At the r2SCAN meta-GGA level, NbScBa2O6 in P4/mmm, no. 123 (+1% uniaxial strain along [110]) shows an E_strain of 1.009 meV atom⁻¹ and a σ (uniaxial, tension positive) of 2.547 GPa.
According to MACE-MPA-0 (machine-learned potential), Fe3Mn3HfSiGe5 in P2, no. 3 (+0.8% biaxial strain in the (100) plane) has an E_strain of 1.532 meV atom⁻¹ and an average in-plane normal stress (+ tensile, − compressive) of 2.191 GPa.
At the MACE-MPA-0 (machine-learned potential) level, AlInZn2O5 in P63/mmc, no. 194 (+1% biaxial strain in the (0001) plane) shows an E_strain of 1.733 meV atom⁻¹ and an average in-plane normal stress (+ tensile, − compressive) of 2.288 GPa.
At the MEAM (force field) level, MnFeCoNi5 in Pmm2 (+3.6% biaxial strain in the (001) plane) shows an E_strain of 19.79 meV atom⁻¹ and an average in-plane normal stress (+ tensile, − compressive) of 7.342 GPa.